| formula | space group | system | method | remark | result |
|---|---|---|---|---|---|
| LaPt3Sb (lanthanum platinum antimonide) | No. 107 | (100) surface plane, 12.5 Å thin film | HSE12s | - | near-Fermi-level density of states (DOS, window half-width ≈ 0.2 eV) 0.411 states/eV per atom |
| Sc3HfAl8 | Cm | neutral Hf-on-Sc antisite (next to 12 Al and 4 Sc), 36-atom cell, from the pure elements | MS-PBEl | doubtful: it includes the strain energy of another functional's geometry | formation enthalpy 0.1 eV |
| IrRh2CoAl4 | R-3m | - | PBEsol | - | near-Fermi-level density of states (DOS, window half-width ≈ 0.2 eV) 0.394 states/eV per atom |
| MgIrGe (magnesium iridium germanide) | No. 129 | (100) surface plane, 10.2 Å thin film | HSE12 | - | near-Fermi-level density of states (DOS, window half-width ≈ 0.2 eV) 0.231 states/eV per atom |
| MgCdZn2Te4 (magnesium cadmium zinc telluride) | No. 160 | neutral Cd on the Zn site (site 1 of 2), 32-atom simulation cell, with respect to the elemental phases | HSE06 | doubtful: it includes the strain energy of another functional's geometry | formation enthalpy 0.0 eV |
| Ag6Cu | R-3 | (10-11) surface, 14.2 Å film | HSE06 | - | near-Fermi-level density of states (DOS, window half-width ≈ 0.2 eV) 0.261 states/eV per atom |
| YIrSi (yttrium iridium silicide) | No. 62 | - | HISS | - | near-Fermi-level density of states (DOS, window half-width ≈ 0.4 eV) 0.155 states/eV per atom |
| Cs2ZnSi (cesium zinc silicide) | No. 63 | - | r2SCAN | - | atomic volume 38 Å³/atom |
| CoNiCu2 intermetallic | No. 12 | - | r2SCAN | - | formation energy per atom 0.1 eV/atom |
| AgCu7 intermetallic | - | (100)-cut slab, thickness of about 7 Å, with substitution of the outermost Ag by Ti | PBEsol | - | mean nearest-neighbour distance 2.482 Å; vertical height h between the lowest and highest atoms 5.564 Å; first-neighbor distance from a substitutional site to the film's host atoms 2.566 Å |
| Al1 B2 In1 P4 | No. 25 | Mg-on-In substitution, 1 out of 4 | r2SCAN | - | a-axis lattice constant 3.472 Å; lattice constant b 7.048 Å; unit cell dimension c 5.439 Å; avg. dopant–NN distance (4 neighbors) 2.431 Å; volumetric strain based on volume per atom -1.219 % |
| Zn2Ga2Al3 | C2/m | - | r²SCAN+SOC | - | near-Fermi-level density of states (DOS, window half-width ≈ 0.2 eV) 0.351 states/eV per atom |